DFT results

HCl-covered Si(111)-(2×2) adatom–rest-atom reconstruction (2.0 HCl per nm², starting from the bare surface), 1.53 nm² surface cell by r²SCAN+rVV10 (remark: a rebuilt layer, which a real surface needn't reach; from a provisional projection) → mean H-Si ICOHP for added H bonded to 1 Si -5.96 eV, mean BO(H–Si) by ICOBI, added H bonded to 1 Si 0.94